Simulation summary

Ca3SbIBr2 in P4/mmm | DFT (PBEsol) | orientationally averaged effective hole mass (harmonic average) 0.285 m₀ | GH 19.86 GPa | polycrystalline Young's modulus (Hill) 49.36 GPa | C11 74.92 GPa | C12 8.37 GPa